DFT results

## intermetallic SrCoNi2 (R-3m)
DFT (r2SCAN) results
⟨q_Bader⟩(Sr): 1.34 e
⟨q_Bader⟩(Co): -0.21 e
⟨q_Bader⟩(Ni): -0.56 e

## Ag2InBr8 (C2/m)
r2SCAN+rVV10 results
enthalpy of formation: -0.42 eV atom⁻¹